Computed values

rigid-ion Morse (force field) run on MnCr2O4 (space group I41md) (remark: doubtful) finished: lowest q = 0 optical phonon frequency ν_opt (minus sign if imaginary) = 162.3 cm⁻¹
GGA-PBEsol run on LiTiAg2 (space group Fm-3m, no. 225) finished: lowest q = 0 optical phonon frequency ν_opt (minus sign if imaginary) = 95.56 cm⁻¹
rev-vdW-DF2 run on Ba2SeS (space group P4/mmm, no. 123), +3.6% biaxial strain in the (001) plane finished: lowest q = 0 optical phonon frequency ν_opt (minus sign if imaginary) = 53.40 cm⁻¹
r²SCAN run on KMgSb (space group P4/nmm, no. 129) finished: lowest q = 0 optical phonon frequency ν_opt (minus sign if imaginary) = 79.40 cm⁻¹
GGA-PBE run on zinc-blende CdS, +1.5% uniaxial strain along [111], other dimensions held finished: lowest q = 0 optical phonon frequency ν_opt (minus sign if imaginary) = 210.6 cm⁻¹
GGA-PBEsol run on WC-type NbN (space group P-6m2), +3% uniaxial strain along [1-100], other dimensions held finished: lowest q = 0 optical phonon frequency ν_opt (minus sign if imaginary) = 499.1 cm⁻¹
PET-OMat-S (machine-learned potential) run on Ag3In (space group P-3m1, no. 164), +2.4% biaxial strain in the (0001) plane finished: lowest q = 0 optical phonon frequency ν_opt (minus sign if imaginary) = 51.47 cm⁻¹
PET-OMat-S+D3(BJ) (machine-learned potential) run on ZrSn3S3Se5 (space group Pm, no. 6) finished: lowest q = 0 optical phonon frequency ν_opt (minus sign if imaginary) = 26.28 cm⁻¹